compound; symmetry; method; K0 [GPa]
Cd₄SnSe₅; I4/mmm, No. 139; PET-MAD-S 1.6 (machine-learned potential); 60
Ga3Al3SbP2As3; Cm; GFN1-xTB (tight binding); 60